KNaBr2F8 [I422] / PBE / lattice parameter a: 6.125 angstrom / length of lattice vector c: 10.90 angstrom
TiNbC2 [P4/mmm] / PBEsol / lattice parameter a: 3.102 angstrom / length of lattice vector c: 4.364 angstrom / density: 6.518 g/cc / mean nearest-neighbour distance: 2.182 angstrom / shortest interatomic distance: 2.182 angstrom
cadmium tin phosphide (CdSnP2) [P3m1] / PBEsol / lattice parameter a: 4.144 angstrom / length of lattice vector c: 6.784 angstrom / density: 4.825 g/cc / mean nearest-neighbour distance: 2.501 angstrom / shortest interatomic distance: 2.454 angstrom [observed: CdSnP2 (chalcopyrite, I-42d): density = 4.86 g/cm³ (from lattice constants)]
cubic perovskite potassium manganese trifluoride [Pm-3m], substitutional Sr impurity at the K site (Sr_K), substituted fraction x = 1/8 / PBEsol / lattice parameter a: 4.199 angstrom / ⟨d⟩ from the doped site to its 12 NNs: 2.779 angstrom / change in average atomic volume: 1.232 %
ScAlN2 [P3m1], substitutional C impurity at the N site (C_N) (site 3 of 6), substituted fraction x = 1/18 / PBE / lattice parameter a: 3.320 angstrom / length of lattice vector c: 15.91 angstrom / ⟨d⟩ from the doped site to its 4 NNs: 2.150 angstrom / change in average atomic volume: 0.707 %
GaAlSb2 [R3m], substitutional Si impurity at the Ga site (Si_Ga), substituted fraction x = 1/7 / PBE / lattice parameter a: 4.406 angstrom / length of lattice vector c: 21.60 angstrom / ⟨d⟩ from the doped site to its 4 NNs: 2.667 angstrom / change in average atomic volume: 0.386 %
CdMgSSe [P3m1] / PBEsol / lattice parameter a: 4.173 angstrom / length of lattice vector c: 6.737 angstrom / density: 4.050 g/cc / mean nearest-neighbour distance: 2.497 angstrom / mean separation ⟨d⟩ between magnesium and its 4 closest neighbors: 2.526 angstrom
ZrNb3C4 [R-3m] / PBEsol / lattice parameter a: 3.182 angstrom / length of lattice vector c: 31.20 angstrom / density: 7.613 g/cc / mean nearest-neighbour distance: 2.242 angstrom / shortest interatomic distance: 2.232 angstrom
KLaTi2O6 [P4/mmm], substitutional N impurity at the O site (N_O) (site 2 of 3), 8.33% N doping / LDA / lattice parameter a: 3.854 angstrom / length of lattice vector c: 7.821 angstrom / ⟨d⟩ from the doped site to its 2 NNs: 1.927 angstrom / change in average atomic volume: 1.080 %
MgCdSn2O6 [R3], substitutional vanadium impurity at the Sn site (site 1 of 2), substituted fraction x = 1/8 / PBEsol / lattice parameter a: 5.365 angstrom / length of lattice vector c: 14.39 angstrom / ⟨d⟩ from the doped site to its 6 NNs: 1.963 angstrom / change in average atomic volume: -1.481 %
Si4GeC3 [P-43m] / PBE / lattice parameter a: 4.698 angstrom
TiVWN3 [Amm2] / PBE / lattice parameter a: 2.753 angstrom / b-axis length: 2.840 angstrom / length of lattice vector c: 14.67 angstrom / density: 9.398 g/cc / mean nearest-neighbour distance: 2.121 angstrom / shortest interatomic distance: 2.117 angstrom
Ni3Sn2Sb2 [C2/m], under -1% of biaxial strain in the (001) plane (on the ordered crystal's own axes) / PBE / lattice parameter a: 12.22 angstrom / b-axis length: 4.054 angstrom / length of lattice vector c: 5.355 angstrom
Ga2Al2AsSb3 [R3m] / PBEsol / lattice parameter a: 4.271 angstrom / length of lattice vector c: 41.78 angstrom
InGa3As4 [P-43m] / r2SCAN / lattice parameter a: 5.779 angstrom
Zr3GeO8 [I-42m] / r2SCAN / lattice parameter a: 5.019 angstrom / length of lattice vector c: 10.49 angstrom [observed: a = 5.005, c = 10.55 Å (neutron diffraction)]